First-principles data

atomic P adsorbed on Al-terminated θ-CuAl2(001) was studied in rev-vdW-DF2, where its net Bader charge on the adsorbate equals -1.84 e, its work function change on adsorption (one adsorbate per 1.46 nm²) equals 0.28 eV and its highest harmonic wavenumber of the adsorbate equals 310 cm-1.
atomic hydrogen adsorbed on ruthenium (0001) with C2H5 preadsorbed at 3.9 per nm² (lateral cell area: 1.02 nm²) was studied in rev-vdW-DF2, where its net Bader charge on the adsorbate equals -0.26 e, its work function change on adsorption equals 0.01 eV and its highest harmonic wavenumber of the adsorbate equals 1114 cm-1.
Within r²SCAN+rVV10, atomic Cl adsorbed on a free monolayer of WSe2 (surface coverage 0.66 /nm²) is found to have a net Bader charge on the adsorbate of -0.40 e, a vacuum level shift on adsorption of 0.53 eV and a magnitude of the adsorbate's Hirshfeld spin moment of 0.46 μB.
Cl adatom on H-terminated Ge(110) (one H per top-layer Ge atom) (surface coverage 0.74 /nm²) was studied in r²SCAN+rVV10 (remark: a bond of the surface opens), where its net Bader charge on the adsorbate equals -0.58 e, its vacuum level shift on adsorption equals 0.49 eV and its magnitude of the adsorbate's Hirshfeld spin moment equals 0.03 μB.